Fr2SbF8 [#12] was studied in r2SCAN shifted to the HSE06 gap, where its absorption threshold for vertical transitions at α = 10 μm⁻¹ equals 4.77 eV.

C12H10Cd2N16 [P-1] was studied in r2SCAN+rVV10 shifted to the HSE06 gap, where its absorption threshold for vertical transitions at α = 10 μm⁻¹ equals 3.35 eV.

rubidium zinc vanadium chloride (RbZnVCl6) [#5] was studied in r2SCAN+U+rVV10 shifted to the HSE06 gap, where its absorption threshold for vertical transitions at α = 10 μm⁻¹ equals 5.47 eV.

cesium protactinium telluride (Cs3PaTe8) [#121] was studied in r2SCAN+rVV10 shifted to the HSE06 gap, where its absorption threshold for vertical transitions at α = 10 μm⁻¹ equals 2.15 eV.

Within r2SCAN+rVV10 shifted to the HSE06 gap, C30H16CuN6O2 [P-1] is found to have an absorption threshold for vertical transitions at α = 10 μm⁻¹ of 0.91 eV.

CuGa2O(SeO3)3 [#53] was studied in r2SCAN shifted to the HSE06 gap, where its absorption threshold for vertical transitions at α = 10 μm⁻¹ equals 4.74 eV.

Within r2SCAN shifted to the HSE06 gap, AcPuPO2 [#63] is found to have an absorption threshold for vertical transitions at α = 10 μm⁻¹ of 1.73 eV.

CsPt(SO4)2 [#2] was studied in r2SCAN shifted to the HSE06 gap, where its absorption threshold for vertical transitions at α = 10 μm⁻¹ equals 2.07 eV and its direct optical absorption coefficient α at λ = 589 nm equals 17 per μm.

Within r2SCAN shifted to the HSE06 gap, rhodium tin fluoride (RhSnF6) [#2] is found to have an absorption threshold for vertical transitions at α = 10 μm⁻¹ of 5.73 eV.

CaV2(HPO4)(PO4)2 [#14] was studied in r2SCAN+U shifted to the HSE06 gap, where its absorption threshold for vertical transitions at α = 10 μm⁻¹ equals 4.97 eV.

potassium dysprosium protactinium sulfide (K2Dy2PaS6) [#12] was studied in r2SCAN+rVV10 shifted to the HSE06 gap (remark: 4f levels left out), where its absorption threshold for vertical transitions at α = 10 μm⁻¹ equals 4.70 eV.

Within r2SCAN+U shifted to the HSE06 gap, sodium cobalt oxide (Na5Co2O5) [#15] is found to have an absorption threshold for vertical transitions at α = 10 μm⁻¹ of 3.38 eV.

cesium cadmium ruthenium bromide (CsCdRuBr6) [#5] was studied in r2SCAN+rVV10 shifted to the HSE06 gap, where its absorption threshold for vertical transitions at α = 10 μm⁻¹ equals 3.59 eV.

Within r2SCAN shifted to the HSE06 gap, K2VOF5 [#8] is found to have an absorption threshold for vertical transitions at α = 10 μm⁻¹ of 5.34 eV.

Ho2Cu(SO4)2(TeO3)2 [#2] was studied in r2SCAN shifted to the HSE06 gap (remark: 4f levels left out), where its absorption threshold for vertical transitions at α = 10 μm⁻¹ equals 6.55 eV.

Within r2SCAN+rVV10 shifted to the HSE06 gap, potassium sodium cerium sulfide (K3NaCe3S8) [#166] is found to have an absorption threshold for vertical transitions at α = 10 μm⁻¹ of 2.53 eV.

KTlS4 [P1] was studied in r2SCAN+rVV10 shifted to the HSE06 gap, where its absorption threshold for vertical transitions at α = 10 μm⁻¹ equals 2.39 eV.

Within r2SCAN shifted to the HSE06 gap, Ba3B2N4 [Immm] is found to have an absorption threshold for vertical transitions at α = 10 μm⁻¹ of 4.03 eV.

lithium thorium phosphide (Li5ThP3) [#63] was studied in r2SCAN shifted to the HSE06 gap, where its absorption threshold for vertical transitions at α = 10 μm⁻¹ equals 1.85 eV.

Within r2SCAN shifted to the HSE06 gap, rubidium calcium zinc fluoride (RbCaZnF6) [#74] is found to have an absorption threshold for vertical transitions at α = 10 μm⁻¹ of 2.29 eV.

lithium scandium plutonium sulfide (Li4Sc3PuS8) [#166] was studied in r2SCAN shifted to the HSE06 gap, where its absorption threshold for vertical transitions at α = 10 μm⁻¹ equals 2.71 eV.

Within r2SCAN shifted to the HSE06 gap, GdTbZn2As2O2 [P4mm] (remark: 4f levels left out) is found to have an absorption threshold for vertical transitions at α = 10 μm⁻¹ of 3.03 eV.

Within r2SCAN+U shifted to the HSE06 gap, LiMnP2O7 [#5] is found to have an absorption threshold for vertical transitions at α = 10 μm⁻¹ of 4.17 eV.

Within r2SCAN+rVV10 shifted to the HSE06 gap, sodium neptunium tin selenide (Na2NpSnSe4) [#10] is found to have an absorption threshold for vertical transitions at α = 10 μm⁻¹ of 2.81 eV.